compound; symmetry; case; functional; remark; result
initial complex formed between PtCl2(CO) and HCl in the gas phase before the oxidative-addition step that yields PtHCl3(CO); -; singlet; r2SCAN-D4//ωB97X-D3(BJ); not checked against measurements; H(298 K) − ΣH(free reactants, 298 K) -80.5 kJ mol⁻¹
regular As-As bond near the Al2O3/As-terminated In0.5Ga0.5As(001) interface; -; 1.2 Å into the In0.5Ga0.5As from interface 2, the lower As-terminated (001) face of In0.5Ga0.5As against Al2O3, total charge 0, reaction: As-As + H2O → As-OH + H-As; HSE06; "one path at one site in one model; an end point may not be fully relaxed; more than one step, with one saddle converged; not checked against measurements"; transition-state energy relative to the isolated neutral site and gas-phase H2O 0.70 eV
the gas-phase reaction BiCl2(NMe2) → BiCl2 + NMe2; -; -; a collision-limit estimate on PBE0-D3(BJ); not checked against measurements; "log10(k∞,max/s⁻¹) at 200 °C -0.5; log10(k∞,max/s⁻¹) at 300 °C 2.9; log10(k∞,max/s⁻¹) at 400 °C 5.3"
Pca2₁ HfO2 with 6.25% Y on cation sites and 3.12% F on anion sites; -; stress-free, one quasi-random Hf30Y2O62F2 cell, uniform polarization reversal with the polar and spacer layers swapping roles; HSE06 on r2SCAN+rVV10 geometries; another path to the same state is lower; computed bandgap (at the transition state) 6.6 eV
Sn(OH)3–OSn(OH)3 + H2O (aqueous Sn–O cleavage, SnO2 cluster model); -; 1 further explicit water, in pure water, hydrolysis; PBE0-D3(BJ)/SMD//B3LYP-D4; "this method missed its lab check; the change with temperature is unreliable; the metal has fewer neighbors than in many solids, so may react far more easily than its film; the metal may hold too few waters; ωB97M-V's barriers on metals are below measured ones; forms with a further bridge, which can be much lower, were left out"; "per-bond log10 TST rate (rate in s⁻¹) in water alone at T = 80 °C 8.8; per-bond log10 TST rate (rate in s⁻¹) in water alone at T = 160 °C 9.5"
β-Si3N4(0001) functionalized with NH2 at 6.0/nm² and NH at 6.0/nm²; -; band of the N-H stretch of weakly hydrogen-bonded NH bonded to two Si (2 modes per cell) at the reacting site before the step Mo(CO)6 → Mo(CO)5* + CO, 1.5 nm² cell; PBEsol; "not checked against measurements; rough, from few k-points"; I_IR per cell (in-plane, x + y) 870 km/mol
wurtzite AlN with Sc on 16.7% of the cation sites, with the dopants filling whole columns along c; -; stress-free, Al40Sc8N48 cell; HSE06; the same calculation in r2SCAN+rVV10 missed its lab check; thickness-mode electromechanical coupling coefficient kt² 12.5 %
amorphous indium-zinc oxide (2:1 In:Zn); -; "Zn atom (bonded to 4 O; 3.62 Å from the defect) at interstitial H (charge +1; as a hydroxyl; nearest metals In at 2.4 Å, In at 2.7 Å, In at 2.8 Å, In at 2.9 Å and In at 3.3 Å)"; r2SCAN; "not checked against measurements; a learned potential made the glass; without the cell's charged background, about 0.2 eV higher per unit of positive charge; with the core hole its sign may differ"; "initial-state zinc 1s core-electron binding energy minus its mean value in the film without defects -0.08 eV; initial-state Zn 1s core-level binding energy shift relative to the same atom in the defect-free structure 0.13 eV"
CuAu-I ordered InGaAs2; P-4m2; Nb on Ga's site, net spin 1 μB at charge +1 and 2 μB at charge 0; r2SCAN; such energies were too low in their lab check; "vertical defect-to-conduction-band transition energy, initial charge 0 0.11 eV; vertical emission energy for radiative hole capture at charge state 0 0.19 eV"
single Br-for-Si substitution 5.0 Å under the mixed Ni–Si termination of NiSi(010); -; axes b < a < c; BEEF-vdW on rescaled rev-vdW-DF2 geometries; the same calculation in rev-vdW-DF2 missed its lab check on pure metals; Br_Si defect formation energy with chemical potentials fixed by gas-phase HBr minus ½ H2 for Br and the elemental solid for Si 3.40 eV
the aqueous equilibrium C4H8NO4⁺ ⇌ C4H7NO4 + H⁺; -; ligand, in any protonation state: L-aspartate; LC-ωPBE-D3(BJ)/SMD//B3LYP-D4 with no outer waters and a literature proton hydration energy; "the same calculation in ωB97M-V/SMD missed its lab check; the method's mean absolute error on like measurements is 3.8 log units"; ionisation constant pKa at 25 °C 1.2
low-density non-crystalline InGaZnO4 (mass density 4.75 g/cm³); -; "O atom (bonded to 2 In and 2 Zn; 2.84 Å from the defect) at an O vacancy holding one H (charge +1; as H on metal; the missing O was bonded to 1 In and 3 Zn; nearest metals Zn at 1.9 Å, In at 1.9 Å, Zn at 2.0 Å, Zn at 3.1 Å and Zn at 3.2 Å)"; LAK on r2SCAN geometries; "such values missed their lab check; a learned potential made the glass"; nuclear quadrupole coupling constant C_Q of ¹⁷O -2.34 MHz
an isolated pair of neutral Al and Ar atoms; -; lowest electronic state found, spin-unrestricted; scalar-relativistic r2SCAN; -; "excess of α over β electrons at an interatomic distance of 2.6 Å 1; excess of α over β electrons at an interatomic distance of 2.8 Å 1; excess of α over β electrons at an interatomic distance of 3 Å 1; excess of α over β electrons at an interatomic distance of 3.25 Å 1"
post-reactive complex for NbF5 + AlH(CH3)2 → NbHF4 + Al(CH3)2F (ligand exchange, gas phase); -; singlet; ωB97X-D3(BJ); -; "molar entropy at 298 K and 1 bar referenced to the isolated reactants -173.3 J/(mol K); F–Al distance for the extra bond between the two reactants 1.84 Å; Mayer bond order of the additional F–Al bond between the two reactants 0.53; Hirshfeld charge of the first reactant fragment -0.07 e"
gas-phase DEA reaction MoHF2 + e⁻ → MoF2⁻ + H; -; -; ωB97M-V//ωB97X-D3(BJ); "not checked against measurements; a ground state's spin is unsure"; E_th (thermochemical, 0 K) 1.42 eV
gaseous As(tBu); -; name: (tert-butyl)arsenic; B2GP-PLYP-D3(BJ)//ωB97X-D3(BJ); not checked against measurements; "vertical IE 8.31 eV; ionization energy (adiabatic, cation rearranged) 7.82 eV; vertical EA 0.76 eV; EA_ad 0.85 eV; E(neutral) − E(anion) at the anion's equilibrium geometry 0.84 eV"
dissociative attachment (e + IrO → Ir + O⁻, gas phase); -; -; B2GP-PLYP-D3(BJ)//ωB97X-D3(BJ); "not checked against measurements; includes a large, rough spin-orbit shift; a ground state's spin is unsure"; E_th (thermochemical, 0 K) 3.42 eV
reaction RuCp2* + O* → Ru(cyclo[CCHCHCHCH])(Cp)* + OH* on Ru(10-11); -; -; harmonic transition-state theory on RPBE//rev-vdW-DF2; -; "base-10 logarithm of the per-site forward rate constant in s⁻¹ at 200 °C and unit coverages 1.0; base-10 logarithm of the per-site forward rate constant in s⁻¹ at 300 °C and unit coverages 3.0; base-10 logarithm of the per-site forward rate constant in s⁻¹ at 400 °C and unit coverages 4.5; base-10 logarithm of the per-site reverse rate constant in s⁻¹ at 300 °C and unit coverages -11.4"
amorphous phase of In-Ga-Zn-O with 5:1:3 cation stoichiometry; -; "In atom (bonded to 5 O; 2.83 Å from the defect) at interstitial H (charge +1; as a hydroxyl; nearest metals Zn at 2.3 Å, In at 2.6 Å, In at 2.7 Å, In at 2.8 Å and In at 2.9 Å)"; r2SCAN; "not checked against measurements; a learned potential made the glass; without the cell's charged background, about 0.2 eV higher per unit of positive charge; with the core hole its sign may differ"; "initial-state indium 1s core-electron binding energy minus its mean value in the film without defects -0.29 eV; initial-state In 1s core-level binding energy shift relative to the same atom in the defect-free structure -0.02 eV"
RuAl (ruthenium aluminide); #221; self-supporting film (orientation (110), thickness 0.21 nm), 1 atomic layer; PBEsol on rescaled r2SCAN geometries; this method missed its lab check on elements' work functions; work function Φ 4.83 eV
anatase-type TiO2; -; (112) film at -3% biaxial strain, space group C2/c; DD-PBE0 on r2SCAN+rVV10 geometries; not checked against measurements; computed bandgap 3.5 eV
amorphous SiO2 with 4.1 Si-CH3 per nm²; -; F atom (bonded to Si of the surface) of reacted ClF3 (split into ClF (with no bond to the surface), CH3F (with CH3 from the slab, with no bond to the surface) and F (on Si)), coverage 0.69 per nm²; r2SCAN ΔSCF on r2SCAN+rVV10 geometries; "not checked against measurements; one small patch, and a learned potential made the glass; other products may be lower"; "F 1s binding energy minus the mean 1s binding energy of the inequivalent F atoms bonded to Cl in gaseous ClF3 -0.89 eV; initial-state part of the F 1s shift (relative to F bonded to Cl in gaseous ClF3, the mean over its unlike such atoms) -1.12 eV; final-state (screening) part of the F 1s shift (relative to F bonded to Cl in gaseous ClF3, the mean over its unlike such atoms) 0.23 eV"
gas-phase ligand-exchange reaction MoO2F2 + Al(C2H5)3 → MoO2(C2H5)F + Al(C2H5)2F; -; -; ωB97M-V//ωB97X-D3(BJ); not checked against measurements; "ΔH_r(T = 298 K) -88.4 kJ mol⁻¹; reaction Gibbs energy Δ_rG at 100 °C and 1 bar -96.2 kJ mol⁻¹; reaction Gibbs energy Δ_rG at 200 °C and 1 bar -98.4 kJ mol⁻¹; reaction Gibbs energy Δ_rG at 300 °C and 1 bar -100.7 kJ mol⁻¹; reaction Gibbs energy Δ_rG at 400 °C and 1 bar -103.0 kJ mol⁻¹"
dissociation of adsorbed Mo(CH2CHCHCH2) into adsorbed Mo(CH2CHCCH2) and H on Mo(110); -; -; r2SCAN+rVV10//rev-vdW-DF2; "this method puts whole depositions too far uphill; a bond is so stretched that an adsorbate may be little more than its pieces"; energy change of the surface reaction, each species adsorbed on its own -0.20 eV
ScF2(H2O)–OSc(OH)2(H2O) + H2O (aqueous Sc–O cleavage, Sc2O3 cluster model); -; 3 further explicit waters, in pure water, hydrolysis; PBE0-D3(BJ)/SMD//B3LYP-D4; "this method missed its lab check; the change with temperature is unreliable; the metal has fewer neighbors than in many solids, so may react far more easily than its film; the metal may hold too few waters; ωB97M-V's barriers on metals are below measured ones; forms with a further bridge, which can be much lower, were left out"; "per-bond log10 TST rate (rate in s⁻¹) in water alone at T = 80 °C 5.8; per-bond log10 TST rate (rate in s⁻¹) in water alone at T = 160 °C 7.0"
Ta (tantalum); #229; O atoms randomly occupying interstitial sites, 12.0 per 100 lattice sites, atoms at rest, averaged over directions; r2SCAN + Kubo-Greenwood on PBEsol geometries; not checked against measurements; "ρ_res 67.3 μΩ·cm; residual electrical resistivity normalized by defect concentration 5.6 μΩ cm per % of sites"
2H-molybdenum disulfide; -; carbon-for-molybdenum substitution; r2SCAN+rVV10 with HSE06 band edges; -; "E_ZPL (electron capture, initial charge 0) 0.89 eV; lattice relaxation energy for electron capture by the 0 charge state 0.07 eV; full width at half maximum of the emission band at 300 K for electron capture at charge 0 0.14 eV"
AlN(10-10) with one OH on each surface Al atom and one H on each surface N atom; -; "surface Al atom (bonded to O and 3 N; 1.6 Å below the surface's top heavy atom; one of 6 alike)"; PBEsol ΔSCF on r2SCAN+rVV10 geometries; "its lab check passed, but had no case like this; the surface is metastable, as it has a lower form"; Al 2p3/2 BE shift from the substrate signal 0.16 eV
bare copper(111); -; reaction HfCp(NMe2)3 → Hf(NMe2)3* + C5H5* (HfCp(NMe2)3 = (cyclopentadienyl)tris(dimethylamido)hafnium), 0.88 nm² cell; r2SCAN+rVV10; crowded by its periodic images; "smallest of the 5 scissile hafnium–carbon bond distances at the transition state 2.64 Å; longest hafnium–carbon distance in the transition state among the 5 such bonds broken in the reaction 3.20 Å; lower bound on the imaginary frequency along the reaction coordinate at the transition state 64 1/cm"
aqueous [Pd(C5H7O2)(H2O)2]⁺; -; "square planar, singlet, ligand bound by 2 carbonyl O; ligand, in any protonation state: acetylacetonate"; B3LYP-D4/C-PCM with 12 explicit outer waters; -; "mean bond length from Pd to the ligand's carbonyl O 1.986 Å; average Pd–O distance to the coordinated water molecules 2.060 Å; number of solute–outer water hydrogen bonds with the solute as donor 4; total number of HBs accepted from the outer solvating waters 3"
the gas-phase dissociative electron attachment e⁻ + BH(OMe)2 → B(OMe)2⁻ + H; -; -; B2GP-PLYP-D3(BJ)//ωB97X-D3(BJ); not checked against measurements; E_th (thermochemical, 0 K) 4.14 eV
monoclinic HfO2; P21/c; interstitial Fe, charge 0, spin 1, about C1 symmetry, nucleus: O with 1 Fe at 2.02 Å and 3 Hf at 2.11 to 2.17 Å, 2.02 Å from the atom with the most spin; HSE06; -; "oxygen-17 hyperfine interaction tensor eigenvalue closest to zero -7.29 MHz; ¹⁷O HFC principal value A_ii (second largest in magnitude) -8.31 MHz; largest-magnitude principal value of the ¹⁷O hyperfine tensor -17.6 MHz; core contribution to the ¹⁷O Fermi contact term 2.21 MHz"